1. monoclinic PbB2SO2F2 (Cm): DFT-LDA (remark: doubtful: the cell and its end members may not have kept one structure) excess enthalpy over a mechanical mixture of P31m PbB2O3F2 and P31m PbB2S3F2 48.07 meV per atom